Computed values

1. amorphous ternary oxide containing gallium and zinc in a mole ratio of 1 to 2, Zn atom (neighbours O at 1.92, 2.01 and 2.03 Å; nearest metal Zn at 2.80 Å; 1.88 Å from the defect) at an O vacancy with one H 2.9 Å away (charge 0; as H on metal; the missing O was bonded to 1 Ga and 3 Zn; the metals nearest to the vacant site are Zn at 1.7 Å, Zn at 1.9 Å, Ga at 3.4 Å, Zn at 3.4 Å and Ga at 3.6 Å): LAK on r2SCAN geometries (remark: a learned potential made the glass; this form is never the stable one in HSE06) integrated s spin density within the atom's PAW sphere 0.065 electrons, p component of the local spin magnetization in the PAW sphere 0.050 electrons, atomic d spin population ρd within the PAW radius -0.002 electrons
2. ordered Ga0.25Al0.75P (space group P-43m), Re-on-Ga substitution (Re_Ga), alloy with ordered site occupancies: r2SCAN QTAIM charge of the Re atom with the defect in the +2 charge state 0.75 e, QTAIM charge of the Re atom with the defect in the +1 charge state 0.67 e, QTAIM charge of the Re atom with the defect in the 0 charge state 0.57 e, QTAIM charge of the Re atom with the defect in the -1 charge state 0.45 e
3. HfZrO4 (space group Pc), W on Hf's site next to interstitial H, net spin 0 μB at charge +3 and 1 μB at charge +2: HISS (remark: the pair isn't bound at some charges; from an extrapolated curve; such barriers missed their lab check, and real ones can be far lower) ΔEb for electron capture, q = +3 (classical, from potential energy curves along the configuration coordinate) 1.28 eV
4. monoclinic HfO2 (space group P21/c), Sn on Hf's site next to Ti on Hf's site, charge +1, spin 1/2, about C1 symmetry, nucleus: O with 3 Hf at 2.03 to 2.15 Å, 2.72 Å from the atom with the most spin: PBEsol on HSE06 geometries ¹⁷O A_iso -5.32 MHz, uniaxial hyperfine constant b of the oxygen-17 nucleus (A∥ = a + 2b) -10.0 MHz, eQV_zz/h at the ¹⁷O nucleus 0.96 MHz, Voronoi spin population of the atom 0.064 electrons
5. a C dangling bond (backed by three Si, a C adatom over a second-layer C) near the interface of nitrided SiO2 on the polar faces of 4H-SiC, 0.5 Å into the amorphous SiO2 from interface 1, the Si face, (0001), of 4H-SiC against nitrided SiO2, total charge +1, reaction: C-H → bare C + H in a nearby bond: HISS (remark: one path at one site in one model; the bonds that change differ from those named; an end point may not be fully relaxed; the path dips below its end; the same calculation in HSE06 missed its lab check) energy of reaction (final minus initial state) 2.16 eV
6. bond scission in Al(CH3)2Cl* to give Al(CH3)Cl* and CH3* on the CoAl(110) slab terminated by Al and Co and precovered with cobalt at 17.6 atoms/nm², slab area 0.91 × 10⁻¹⁴ cm² per cell: rev-vdW-DF2 (remark: this method missed its lab check on clean surfaces' barriers; no saddle, as the path falls straight to the products; a reactant or product has no intact minimum; further bonds break past the saddle) maximum energy along the proposed reaction path, relative to the gas-phase reactant -1.98 eV
7. initially bare ZrN(100), after replacing 9.5 N per nm² by 2 O each, reaction N(surface) + 2 H2O(g) → 2 O(surface) + NH3(g) + 1/2 H2(g), 0.84 nm² cell: RPBE//r2SCAN+rVV10 (remark: not checked against measurements; a rebuilt layer, which a real surface needn't reach; the slab may be too thin) average ΔE of reaction over the coverage range from zero to the present coverage -2.54 eV, mean energy of reaction for raising the coverage from 7.2 per nm² to this value -2.66 eV
8. diamond cubic Si (space group Fd-3m), Ti on Si's site, with the pure elements as reservoirs: HSE06 (remark: a hybrid suits this metal reservoir poorly; not checked against measurements) ΔEf(q = -1) with the Fermi energy at the VBM 3.11 eV
9. CHCHCCH(O)CH2CH2CC on Ir(100): rev-vdW-DF2 shortest C–Ir bond length between adsorbate and surface 1.98 Å, shortest O–Ir bond length between adsorbate and surface 2.10 Å, d_max(C-C) within the adsorbate 1.56 Å, length of the C–O bond in the adsorbed state 1.45 Å
10. zinc-blende ZnSe, Ar interstitial (Ar_i): DD-RSH-CAM (remark: the carriers may be the host's own; a lower state may be missing; this method missed its lab check) (0/2+) level relative to the valence band maximum 0.91 eV, (0/2+) level's depth below the conduction band minimum 2.17 eV
11. zinc-blende GaAs, Li interstitial next to a Si-on-As substitution (Li_i–Si_As), charge 0, C3v symmetry, local vibrational mode: the 3rd highest of 4, shared by the defect's Si and Li, 2-fold degenerate: r2SCAN wave number within the harmonic approximation 358 cm^-1, vibrational wavenumber in the harmonic approximation using a cell with 64 sites and a single k point 362 cm^-1, harmonic mode frequency ω (defect Li as ⁶Li instead of ⁷Li) 360 cm^-1, harmonic vibrational frequency with silicon-30 substituted for the defect's silicon-28 atom 350 cm^-1
12. interstitial H in amorphous In-Mg oxide (In:Mg = 5:1): r2SCAN + transition-state theory (remark: a learned potential made the glass; the activation energy is too high, to judge by measurements on In-Ga-Zn oxides) standard deviation across samples of the Arrhenius activation energy of defect diffusion, charge state +1, 100 to 400 °C 0.28 eV
13. Cu(acac)2 adsorbed on Al-terminated θ-CuAl2(001) precovered with 2.7 CH3CH(CH2)CH3 per nm², 1.83 nm² cell, acac: acetylacetonate: r2SCAN+rVV10//rev-vdW-DF2 (remark: the same calculation in rev-vdW-DF2 missed its lab check on clean surfaces; the surface itself rearranges; the layer rearranges into a higher form than its reference, and a lower one may exist; it may split as it lands; the search may have missed a lower arrangement of the layer; the clean surface was searched harder than the layer) coverage-induced change in adsorption energy from the clean surface (positive if weaker) 0.11 eV
14. solid Fe(C8H10O4)(CO)3 (C8H10O4 has SMILES C=C(C(=C)C(=O)OC)C(=O)OC), molecular solid, P21/c, 4 f.u. per primitive cell: r2SCAN+rVV10//rev-vdW-DF2 (remark: the same calculation in rev-vdW-DF2 missed its lab check on differences between like compounds; melting and decomposition are ignored) log10 VP (Pa, 25 °C) -3.1, log10 VP (Pa, 50 °C) -1.5, log10 VP (Pa, 100 °C) 1.0, log10 VP (Pa, 150 °C) 2.9, subl. temp. (VP = 1 mmHg) 400 K
15. a 2-atom Mo cluster on bare monoclinic WO3(001), unreacted with the surface: r2SCAN+rVV10 (remark: this method missed its lab check; may include a change of the surface itself; an atom lies within the surface) relative energy of the upright or heaped isomer with respect to the flat-lying isomer 0.50 eV
16. Li/Si co-doped rocksalt AlN with 4.17% Li and 8.33% Si on the cation sites, unstressed, disorder represented by a single Al42Si4Li2N48 quasirandom cell: LDA (remark: the same calculation in r2SCAN+rVV10 missed its lab check) ΔE relative to wurtzite 217.8 meV per formula unit
17. protonolysis reaction SnCl2(g) + HBr(g) → SnBrCl(g) + HCl(g): ωB97X-D3(BJ) activation entropy at 298 K and 1 bar relative to the separated reactants on the singlet surface -139.2 J/(mol K), zero-point energy of the singlet transition state relative to the separated reactants -2.3 kJ mol⁻¹
18. amorphous ternary oxide containing indium and gallium in a mole ratio of 2 to 1, Ga atom (bonded to 5 O; to 4 O without the defect; 2.42 Å from the defect) at interstitial H (charge -1; as a hydroxyl; nearest metals In at 2.4 Å, Ga at 2.4 Å, In at 2.6 Å, In at 2.6 Å and In at 3.1 Å): LAK on r2SCAN geometries (remark: such values missed their lab check; a learned potential made the glass; metals trap two of the electrons, and in HSE06 such forms are almost never as stable as charge +1; includes a lasting rearrangement of the glass) nuclear quadrupole coupling constant C_Q of ⁷¹Ga 18.5 MHz
19. isolated Ni adatom on a freestanding 2H-phase MoS2 monolayer biaxially stretched by 4%: r2SCAN+rVV10 (remark: not checked against measurements) binding energy of the free neutral atom to the sheet (positive if bound) 3.44 eV
20. (10-10) face of GaN whose topmost Ga atoms each carry one NH2 and whose topmost N atoms each carry one H, band of the N-H stretch of hydrogen-bonded NH bonded to Ga and Hf (one mode per cell) at the reacting site after the step N-H* + HfCl4 → N-HfCl3* + HCl, computational cell 1.0 nm² in area: PBEsol (remark: the product may have lower forms) average length of the bonds undergoing the stretching vibration 1.046 Å
21. Ta4N5 (space group I4/m), Hf interstitial (Hf_i): PBEsol on r2SCAN geometries (remark: not checked against measurements; it pushes an atom of Ta off its site) dissolution energy of Hf, referenced to bulk Hf -1.00 eV
22. amorphous ternary oxide containing indium and gallium in a mole ratio of 1 to 1, O atom (bonded to 1 In and 2 Ga; 3.40 Å from the defect) at an O vacancy holding two H (charge 0; as two H on metals; the missing O was bonded to 3 In and 1 Ga; nearest metals In at 1.9 Å, In at 2.1 Å, Ga at 2.4 Å, In at 2.5 Å and In at 3.9 Å): LAK on r2SCAN geometries (remark: such values missed their lab check; a learned potential made the glass) NQCC C_Q for ¹⁷O 5.06 MHz
23. Si28B6P4O75 glass (a borophosphosilicate with Si, B and P in the atomic proportions 14:3:2), reaction P-O + H2S → P-SH + H-O of one molecule with one P-O bond, averaged over 3 representative bonds: r2SCAN on r2SCAN+rVV10 geometries (remark: the same calculation in r2SCAN+rVV10 missed its lab check on reaction energies; the glass is a bond-switching model) energy of the product minus that of the free molecule plus the empty glass 0.98 eV
24. MgZnO2 (Pmc2₁) with 12.5% In substitution for Mg (2.6×10²¹ cm⁻³), ordered alloy, periodic array of neutral dopants, at the undoped r2SCAN lattice, site symmetry m: r2SCAN (remark: not checked against measurements) ⟨dNN⟩ around In 2.095 Å, d_min(In–NN) 2.086 Å, maximum nearest-neighbor (NN) distance d_max of In 2.111 Å, distance of In from the ideal lattice position 0.00 Å, average nearest-neighbor distance of the replaced atom in the undoped crystal 1.964 Å